Simulation summary

1. Ti3Rh3Pt3CuPd2 (space group P-1, no. 2): DFT-PBEsol vL (polycrystal) 5.560 km/s, shear sound speed (polycrystalline) 3.029 km/s, elastic-constant Debye temperature TD 416.6 K
2. Pd5Ni (space group C2/m, no. 12): DFT-PBEsol vL (polycrystal) 5.011 km/s, shear sound speed (polycrystalline) 2.399 km/s, elastic-constant Debye temperature TD 333.3 K
3. Pd5PtGe3 (space group Amm2, no. 38): DFT-PBEsol vL (polycrystal) 4.599 km/s, shear sound speed (polycrystalline) 2.002 km/s, elastic-constant Debye temperature TD 274.0 K
4. In3Ga5NAs7 (space group P1): PET-OMat-S (machine-learned potential) vL (polycrystal) 4.003 km/s, shear sound speed (polycrystalline) 2.211 km/s, elastic-constant Debye temperature TD 261.0 K
5. Pt10CdSbSi2 (space group I4/mmm, no. 139): DFT-HSE06 vL (polycrystal) 4.367 km/s, shear sound speed (polycrystalline) 2.122 km/s, elastic-constant Debye temperature TD 282.9 K
6. SrV3O8 (space group C2/m): DFT-PBEsol vL (polycrystal) 5.454 km/s, shear sound speed (polycrystalline) 3.062 km/s, elastic-constant Debye temperature TD 420.8 K
7. HfIr3 (space group Pm-3m, no. 221): DFT-PBEsol vL (polycrystal) 5.052 km/s, shear sound speed (polycrystalline) 2.840 km/s, elastic-constant Debye temperature TD 380.7 K
8. Hf5TiSi6 (space group C2, no. 5): DFT-PBEsol vL (polycrystal) 5.575 km/s, shear sound speed (polycrystalline) 3.256 km/s, elastic-constant Debye temperature TD 423.9 K
9. Fe9Ge (space group C2/m, no. 12): DFT-PBEsol vL (polycrystal) 5.979 km/s, shear sound speed (polycrystalline) 3.246 km/s, elastic-constant Debye temperature TD 483.6 K
10. In6Ga2As4SbP3 (space group Fmm2): MACE-MPA-0 (machine-learned potential) vL (polycrystal) 4.260 km/s, shear sound speed (polycrystalline) 2.239 km/s, elastic-constant Debye temperature TD 246.4 K
11. Al3Sb2As (space group Cmcm, no. 63): DFT-PBEsol vL (polycrystal) 4.419 km/s, shear sound speed (polycrystalline) 2.081 km/s, elastic-constant Debye temperature TD 251.0 K
12. BeZnCuGaS4 (space group I-4, no. 82): DFT-PBEsol vL (polycrystal) 5.996 km/s, shear sound speed (polycrystalline) 3.248 km/s, elastic-constant Debye temperature TD 416.6 K
13. half-Heusler NaCdAs: DFT-PBEsol vL (polycrystal) 3.938 km/s, shear sound speed (polycrystalline) 2.248 km/s, elastic-constant Debye temperature TD 261.5 K
14. PdPt3Cu2Al2 (space group Fmm2, no. 42): DFT-PBEsol vL (polycrystal) 4.877 km/s, shear sound speed (polycrystalline) 2.458 km/s, elastic-constant Debye temperature TD 344.1 K
15. InGaAl4P6 (space group P1, no. 1): PET-OMAD-S (machine-learned potential) vL (polycrystal) 6.484 km/s, shear sound speed (polycrystalline) 3.550 km/s, elastic-constant Debye temperature TD 426.1 K
16. Sc2Zr2SeS5 (space group Pm): DFT-PBEsol vL (polycrystal) 4.944 km/s, shear sound speed (polycrystalline) 3.093 km/s, elastic-constant Debye temperature TD 365.4 K
17. ordered Sn0.5Si0.3Ge0.2 (space group Cm, no. 8): SevenNet-0 (machine-learned potential) vL (polycrystal) 3.703 km/s, shear sound speed (polycrystalline) 1.665 km/s, elastic-constant Debye temperature TD 183.8 K
18. Ti6Co5Cu (space group Immm, no. 71): DFT-PBEsol vL (polycrystal) 5.956 km/s, shear sound speed (polycrystalline) 2.732 km/s, elastic-constant Debye temperature TD 390.9 K
19. SrMgLaIn (space group F-43m, no. 216): PET-OMAD-S (machine-learned potential) vL (polycrystal) 3.420 km/s, shear sound speed (polycrystalline) 1.858 km/s, elastic-constant Debye temperature TD 196.6 K
20. IrRhZnSi (space group F-43m, no. 216): PET-MAD-S 1.6 (machine-learned potential) vL (polycrystal) 5.235 km/s, shear sound speed (polycrystalline) 2.623 km/s, elastic-constant Debye temperature TD 373.2 K
21. CoPt2Cu (space group R-3m, no. 166): DFT-PBEsol vL (polycrystal) 4.823 km/s, shear sound speed (polycrystalline) 2.504 km/s, elastic-constant Debye temperature TD 352.6 K
22. RuPdGa2 (space group Fm-3m): PET-OMat-S (machine-learned potential) vL (polycrystal) 4.734 km/s, shear sound speed (polycrystalline) 2.165 km/s, elastic-constant Debye temperature TD 298.9 K
23. ordered Mg0.25Hg0.25Zn0.5Se0.5S0.5 (space group Cm, no. 8): DFT-PBEsol vL (polycrystal) 4.108 km/s, shear sound speed (polycrystalline) 2.005 km/s, elastic-constant Debye temperature TD 235.6 K
24. TiTaMoCo (space group F-43m, no. 216): EAM (force field) vL (polycrystal) 4.726 km/s, shear sound speed (polycrystalline) 2.204 km/s, elastic-constant Debye temperature TD 295.4 K
25. InAlGa2P2Sb2 (space group P1): PET-OMAD-S (machine-learned potential) vL (polycrystal) 4.588 km/s, shear sound speed (polycrystalline) 2.541 km/s, elastic-constant Debye temperature TD 287.3 K
26. ordered In0.4Al0.6P (space group C2, no. 5): DFT-PBEsol vL (polycrystal) 6.160 km/s, shear sound speed (polycrystalline) 3.389 km/s, elastic-constant Debye temperature TD 400.0 K
27. ordered Al0.25In0.25Ga0.5P0.25Sb0.75 (space group Pm, no. 6): DFT-PBEsol vL (polycrystal) 4.232 km/s, shear sound speed (polycrystalline) 2.329 km/s, elastic-constant Debye temperature TD 254.8 K
28. rock-salt calcium monotelluride: PET-MAD-S 1.6 (machine-learned potential) vL (polycrystal) 4.208 km/s, shear sound speed (polycrystalline) 2.490 km/s, elastic-constant Debye temperature TD 257.1 K
29. zinc tantalate (ZnTa2O6) (space group C2, no. 5): DFT-PBEsol vL (polycrystal) 4.819 km/s, shear sound speed (polycrystalline) 2.630 km/s, elastic-constant Debye temperature TD 377.4 K
30. In2Ga2Al2AsSb5 (space group P1, no. 1): MACE-MPA-0 (machine-learned potential) vL (polycrystal) 3.943 km/s, shear sound speed (polycrystalline) 2.124 km/s, elastic-constant Debye temperature TD 225.7 K
31. ordered CaPtSi0.5Ge0.5 (space group P21, no. 4): DFT-HSE06 vL (polycrystal) 3.824 km/s, shear sound speed (polycrystalline) 1.479 km/s, elastic-constant Debye temperature TD 178.3 K
32. V3Te (space group Pm-3n, no. 223): PET-OMat-S (machine-learned potential) vL (polycrystal) 5.804 km/s, shear sound speed (polycrystalline) 3.248 km/s, elastic-constant Debye temperature TD 438.6 K